DFT results

HSE06 predicts that Ir8Li3CuGe4 (I4/mmm) has a density of states within about 0.4 eV of the Fermi level of 0.199 states/eV per atom. r2SCAN gives Nb2WReS8 (Amm2) a density of states within about 0.4 eV of the Fermi level of 0.331 states/eV per atom. LDA predicts that ZrSnS3Se (Cm) has a density of states within about 0.4 eV of the Fermi level of 0.216 states/eV per atom. r²SCAN+D3(BJ) gives MoSeTe (Pm) (-1% biaxial strain in the (001) plane) a density of states within about 0.4 eV of the Fermi level of 0.262 states/eV per atom, an energy relative to the unstrained cell of 2.552 meV/atom and a mean in-plane stress, positive in tension of -1.737 GPa. WC predicts that Ge7Si2C3 (P3m1, no. 156) has a density of states within about 0.4 eV of the Fermi level of 0.173 states/eV per atom. r2SCAN gives ZrNbCu2Sn4 (Cm) a density of states within about 0.4 eV of the Fermi level of 0.309 states/eV per atom. r²SCAN+SOC gives the niobium palladium silicide NbPdSi (Pnma, no. 62) (+1.2% isotropic strain within the (010) plane) a density of states within about 0.4 eV of the Fermi level of 0.525 states/eV per atom. vdW-DF-C09 predicts that CV2 (Pbcn, no. 60) (at p = 2.5 GPa) has a density of states within about 0.4 eV of the Fermi level of 0.648 states/eV per atom. PBEsol gives Ge8Bi2AsP3 (Pm, no. 6) (cell parameters taken from Sn8Bi2AsP3) a density of states within about 0.4 eV of the Fermi level of 0.330 states/eV per atom. LDA gives the V-Cr-Ir compound V2CrIr9 (P4/mmm, no. 123) a density of states within about 0.4 eV of the Fermi level of 0.774 states/eV per atom, a spin polarisation near the Fermi level of 20.91 % and a largest spin moment on one atom of 1.309 μB. optB86b-vdW predicts that the hafnium zirconium vanadium germanide HfZrV6Ge4 (Amm2, no. 38) has a density of states within about 0.4 eV of the Fermi level of 0.590 states/eV per atom. PBEsol predicts that Co2Ni3Cu2Al7 (Amm2) (-1% biaxial strain in the (010) plane) has a density of states within about 0.4 eV of the Fermi level of 0.385 states/eV per atom, an energy relative to the unstrained cell of 2.698 meV/atom and a mean in-plane stress, positive in tension of -3.704 GPa. PBEsol gives the Co-Rh-Ni-Al compound Co4RhNiAl6 (Imm2, no. 44) a density of states within about 0.4 eV of the Fermi level of 0.515 states/eV per atom, a spin polarisation near the Fermi level of 6.50 % and a largest spin moment on one atom of 0.205 μB. HSE06 gives WFeRu6 (P4/mmm) (+1.12% shear strain between [001] and [110]) (remark: not the ground state) a density of states within about 0.4 eV of the Fermi level of 0.836 states/eV per atom, a spin polarisation near the Fermi level of -1.18 % and a largest spin moment on one atom of 3.421 μB. HSE06 predicts that Mg4Co8Al3Si (Pm-3m) (remark: doubtful) has a density of states within about 0.4 eV of the Fermi level of 0.222 states/eV per atom. MS1 gives the tantalum tungsten molybdenum sulfide TaWMo2S8 (Cm, no. 8) (-2.4% isotropic strain within the (100) plane) a density of states within about 0.4 eV of the Fermi level of 0.272 states/eV per atom. PBEsol predicts that the rubidium copper indium fluoride RbCuInF6 (P-31m, no. 162) has a density of states within about 0.4 eV of the Fermi level of 0.270 states/eV per atom, a spin polarisation near the Fermi level of -75.20 %, a largest spin moment on one atom of 0.803 μB and an energy relative to the P312 order of 90.74 meV/atom. HSE06 predicts that HfZr4Se5Te5 (P3m1, no. 156) has a density of states within about 0.4 eV of the Fermi level of 0.159 states/eV per atom. PBEsol predicts that the Au-Ni-Sn-Bi compound Au2Ni2SnBi (Cmcm, no. 63) has a density of states within about 0.4 eV of the Fermi level of 0.699 states/eV per atom. PBEsol predicts that the plutonium palladium silicide PuPd2Si2 (I4/mmm, no. 139) has a density of states within about 0.4 eV of the Fermi level of 1.683 states/eV per atom and a largest spin moment on one atom of 4.846 μB. r2SCAN gives the mercury beryllium telluride Hg5Be2Te7 (R-3m, no. 166) (remark: doubtful) a density of states within about 0.4 eV of the Fermi level of 0.461 states/eV per atom. WC predicts that BaCoNi3O8 (R-3m) (on the lattice of CaCoNi3O8) has a density of states within about 0.4 eV of the Fermi level of 0.549 states/eV per atom, a spin polarisation near the Fermi level of 39.20 % and a largest spin moment on one atom of 0.254 μB. r2SCAN gives NiTi (P31m) (+2% uniaxial strain along [0001]) (remark: doubtful: the average over energy may be far from the value at the Fermi level itself, and can even change the other way) a density of states within about 0.4 eV of the Fermi level of 0.908 states/eV per atom. vdW-DF-C09 gives V2SSe3 (Pmm2) a density of states within about 0.4 eV of the Fermi level of 0.437 states/eV per atom, a spin polarisation near the Fermi level of -26.43 % and a largest spin moment on one atom of 0.978 μB.